Simulation summary

RuIrSi2, thin (110)-oriented layer, ~15 Å thick, outermost Ru replaced by Pd / rev-vdW-DF2 / electron work function: 4.95 eV
NbVO5(010) surface (Cm), thickness t = 9.2 Å / DFT-PBEsol / IP: 6.68 eV
In2GaSb3 (P3m1), (11-20) surface, 9.0 Å film / AM05 (remark: doubtful: it includes the strain energy of another functional's geometry) / γ_surf: 0.40 J/m2
ScInAl2O6 (R3) / MACE-MPA-0 (machine-learned potential) / C44: 84.19 GPa / maximum phonon frequency at Γ (simulation cell): 662.6 1/cm / isotropic Poisson ratio (VRH): 0.293 / longitudinal sound speed in the polycrystalline material: 8.006 km s⁻¹ / transverse elastic wave velocity in the polycrystal: 4.333 km s⁻¹ / Debye temperature from elastic constants: 655.5 K
Ti3MoN2 (Imm2), neutral interstitial boron atom, 30-atom supercell at -3% (001) epitaxial strain, {001} in tetragonal indexing / DFT-PBE / electronic DOS in a window of about ±0.4 eV centered on the Fermi energy: 0.595 states/eV per atom
Al5N2P2As (R3m), neutral missing nitrogen atom (site 1 of 2), 30 atoms/cell / DFT-PBEsol / mean outward displacement of first-shell atoms from the defect site: 0.184 Å / maximum atomic displacement in the host lattice: 0.913 Å
Ca2WN2(010) surface (C2/m), thickness t = 5.2 Å / RPBE (remark: doubtful: it includes the strain energy of another functional's geometry) / γ_surf: 0.77 J/m2
In2GaAlO6 (R-3) / DFT-PBE / calculated band gap: 1.99 eV
Fe2CoPt3Ni2 (R3m) / PET-OMat-S (machine-learned potential) / C44: 60.60 GPa / maximum phonon frequency at Γ (simulation cell): 272.6 1/cm
ordered CdS0.5Se0.5(11-20) surface (P3m1), thickness t = 4.3 Å / revPBE+D3(BJ) / IP: 5.93 eV
CoAu (P4/mmm), (110) surface, 3.9 Å film / EAM (force field) / γ_surf: 1.44 J/m2
2H-Ag(10-10) surface, thickness t = 7.5 Å / EAM (force field) / γ_surf: 0.66 J/m2; vs lab value: Ag (Fm-3m): mean surface energy = 1.14 J/m² (crystal-vapour)